Task: estimate the HSE06 result for a (010) slab of KGeF2Cl (P21/m) (11.7 Å film).
Answer: ionization energy 6.8 eV